α-cristobalite SiO₂(101) surface with 4.9 single silanols/nm², etch step (*NH)2(*O)SiF + HF(g) + H2O(g) → (*NH)2SiF2 + *OH + H2O(g) (HF breaking the Si-O back bond, with H2O as the proton's relay; NH in place of two of the site's O neighbours), simulation cell of 1.63 nm² by HSE06-D3(BJ)//r2SCAN+rVV10 with a CCSD(T) cluster correction (remark: not checked against measurements) => co-adsorption energy of the two reactant molecules (negative if bound) -1.10 eV, overall reaction energy (isolated reactants to isolated products) 0.02 eV, adsorbed product complex energy with respect to the isolated reactants -0.67 eV, E_des of the gaseous product 0.70 eV
4H-SiC [#186], point defect Pd_Si, 4H polytype, charge -2, spin 1, on the hexagonal site of Si, about C3v symmetry, nucleus: Pd with 4 C at 2.09 to 2.14 Å, part of the defect and with the most spin by r2SCAN on HSE06 geometries (remark: transition-metal guests' couplings missed their lab check; the ground state is unsure; the orbital term is left out, and may be large) => axial term (A∥ − a)/2 of the hyperfine interaction with the palladium-105 nucleus 14.9 MHz
monoclinic ZrO₂, point defect Ni_Zr, net magnetization 2 μB (q = 0), 1 μB (q = -1) by HISS (remark: the same atoms are lower as another defect; a lower electronic state was found; the host also self-traps holes; such barriers missed their lab check, and real ones can be far lower) => hole capture barrier from Marcus theory (initial charge state -1) 0.00 eV
reaction TaCp2* + H* → Ta(Cp)* + CpH* on Si-terminated TaSi2(10-12) by optB88-vdW//rev-vdW-DF2 (remark: the same calculation in rev-vdW-DF2 missed its lab check; the saddle is only one stage's, and another may be higher; the barrier may be far too high, as the path may not begin at the reactant's lowest pose; DFT didn't follow the whole path) => ETS − EIS, with the reactants adsorbed separately as the initial state 1.03 eV